DFT results

Task: estimate the MACE-MPA-0 (machine-learned potential) result for WPtAg (P4/nmm).
Answer: lowest optical phonon at the zone centre (negative if imaginary) 29.03 cm⁻¹